According to PET-OMat-S (machine-learned potential), Pb replacing Al (Pb_Al) in tetragonal Cu2ZnAlSe4 (space group I-42m, tetragonal) (on 1 of 4 sublattice sites) has a substitution energy of 1.6 eV. According to PET-MAD-S 1.6 (machine-learned potential), In replacing Al (In_Al) in triclinic Ca2AlGeP (space group P-1, triclinic) (on 1 of 6 sublattice sites) has a substitution energy of 0.6 eV. At the DFT-PBEsol level, Hg replacing Al (Hg_Al) (site 2 of 2) in defect chalcopyrite zinc aluminum telluride (on 1 of 10 sublattice sites) shows a substitution energy of 1.4 eV. At the DFT-r2SCAN level, Cd replacing Zn (Cd_Zn) in orthorhombic zinc metagermanate (space group Pnma, orthorhombic) (on 1 of 8 sublattice sites) shows a substitution energy of 0.9 eV. According to DFT-PBEsol, Mn replacing B (Mn_B) in cubic boron monophosphide (on 1 of 27 sublattice sites) has a substitution energy of 2.8 eV. According to DFT-HSE06, Bi replacing Te (Bi_Te) (site 4 of 4) in rhombohedral GST427 (space group R-3m, rhombohedral) (on 1 of 28 sublattice sites) (remark: doubtful: it includes the strain energy of another functional's geometry) has a substitution energy of 1.1 eV. According to TM, Se replacing As (Se_As) (site 2 of 2) in monoclinic Nb4AsP3 (space group Pm, monoclinic) (on 1 of 4 sublattice sites) (remark: doubtful: it includes the strain energy of another functional's geometry) has a substitution energy of -0.2 eV. At the DFT-r2SCAN level, Se replacing Sb (Se_Sb) in trigonal CsSnSb (space group P3m1, trigonal) (on 1 of 9 sublattice sites) (remark: doubtful) shows a substitution energy of -0.2 eV. According to DFT-PBEsol, In replacing Pd (In_Pd) in antiperovskite Co3PdN (on 1 of 8 sublattice sites) has a substitution energy of -0.3 eV. According to r²SCAN+SOC, vanadium replacing Mo in cubic TaNbMoCr (space group F-43m, cubic) (on 1 of 8 sublattice sites) (remark: doubtful: it includes the strain energy of another functional's geometry) has a substitution energy of 0.3 eV. At the DFT (LDA) level, Cd replacing Ga (Cd_Ga) (site 1 of 5) in triclinic ZnIn4Ga5 (space group P1, triclinic) (on 1 of 15 sublattice sites) (remark: doubtful: it includes the strain energy of another functional's geometry) shows a substitution energy of 0.2 eV. At the rVV10 level, Mn replacing Cu (Mn_Cu) in orthorhombic LaCu2Sb2S2O4 (space group Fmmm, orthorhombic) (on 1 of 6 sublattice sites) shows a substitution energy of -1.2 eV. At the MACE-MPA-0+D3(BJ) (machine-learned potential) level, N replacing O (N_O) (2-fold site) in rhombohedral NaBiHf2O6 (space group R3, rhombohedral) (on 1 of 18 sublattice sites) shows a substitution energy of 4.5 eV. According to DFT (LDA), B replacing C (B_C) in monoclinic CsC2O2 (space group C2/m, monoclinic) (on 1 of 16 sublattice sites) (remark: doubtful: it includes the strain energy of another functional's geometry) has a substitution energy of -0.4 eV. At the DFT-r2SCAN level, In replacing Ge (In_Ge) (site 8 of 11) in monoclinic Ge11Si5 (space group Cm, monoclinic) (on 1 of 33 sublattice sites) (remark: doubtful) shows a substitution energy of 0.9 eV. According to DFT-r2SCAN, Re replacing Si (Re_Si) in hexagonal Co3Si (space group P6_3/mmc, hexagonal) (on 1 of 6 sublattice sites) has a substitution energy of 1.3 eV. At the optB88-vdW level, Sb replacing Cd (Sb_Cd) in hexagonal lithium cadmium borate (on 1 of 6 sublattice sites) (remark: doubtful: it includes the strain energy of another functional's geometry) shows a substitution energy of 2.6 eV. According to OFR2, Na replacing Ca (Na_Ca) in orthorhombic Sr2CaAu (space group Cmcm, orthorhombic) (on 1 of 6 sublattice sites) has a substitution energy of 0.4 eV. At the SevenNet-l3i5 (machine-learned potential) level, Cl replacing S (Cl_S) in monoclinic CdIn2S2Se2 (space group C2, monoclinic) (on 1 of 10 sublattice sites) shows a substitution energy of -0.6 eV. According to r²SCAN+rVV10+SOC, P substituting for Te (8-fold site) in Y7Co2Te2 (space group Imm2) (1 in 6) (remark: doubtful: it includes the strain energy of another functional's geometry) has a substitution energy of 0.1 eV. According to rSCAN, S replacing Se (S_Se) (next to 1 Bi and 5 Sb) in triclinic Bi2Sb4Se3Te6 (space group P1, triclinic) (on 1 of 6 sublattice sites) (remark: doubtful: it includes the strain energy of another functional's geometry) has a substitution energy of 0.1 eV. At the SCAN+rVV10 level, Zr replacing Ta (Zr_Ta) (site 2 of 3) in trigonal Ta3Nb3W2C4 (space group P3m1, trigonal) (on 1 of 12 sublattice sites) (remark: doubtful: it includes the strain energy of another functional's geometry) shows a substitution energy of -0.1 eV. According to DFT-HSE06, Ga replacing Fe (Ga_Fe) (site 3 of 5) in monoclinic Fe5Co3Pt8 (space group Pm, monoclinic) (on 1 of 10 sublattice sites) has a substitution energy of -0.7 eV. According to DFT-PBEsol, Mg replacing Ca (Mg_Ca) in β-calcium tetraborate (on 1 of 4 sublattice sites) has a substitution energy of 2.3 eV. According to DFT-r2SCAN, Sn replacing Ta (Sn_Ta) in M-yttrium orthotantalate (on 1 of 4 sublattice sites) has a substitution energy of 7.4 eV. According to vdW-DF3-opt2, Zr replacing Y (Zr_Y) (next to 12 Si) in hexagonal Y2RhSi3 (space group P6_3/mmc, hexagonal) (on 1 of 8 sublattice sites) (remark: doubtful: it includes the strain energy of another functional's geometry) has a substitution energy of 0.5 eV. According to PET-OMat-S (machine-learned potential), La substituting for Ba in Ba2TiRuO6 (space group Cmmm) (1 in 6) has a substitution energy of -2.1 eV. At the PET-OMat-S (machine-learned potential) level, Y substituting for Nb in 1T-NbSe2 (space group P-3m1) (1 in 9) (remark: doubtful: it includes the strain energy of another functional's geometry) shows a substitution energy of -1.2 eV. According to DFT-PBEsol, Cu replacing Fe (Cu_Fe) in full-Heusler Co2FeAl (on 1 of 8 sublattice sites) has a substitution energy of 0.9 eV. According to PBEsol+D3(BJ), Al replacing Mg (Al_Mg) (site 1 of 2) in monoclinic MgCd2ZnO4 (space group Cm, monoclinic) (on 1 of 4 sublattice sites) (remark: doubtful: it includes the strain energy of another functional's geometry) has a substitution energy of -0.8 eV. At the DFT (LDA) level, In replacing Ti (In_Ti) in corundum-type dititanium trioxide (space group R-3c, rhombohedral) (on 1 of 16 sublattice sites) (remark: doubtful: it includes the strain energy of another functional's geometry) shows a substitution energy of 4.9 eV. At the DFT-r2SCAN level, Fe substituting for Al in chalcopyrite CuAlS2 (space group I-42d) (1 in 8) shows a substitution energy of 1.9 eV.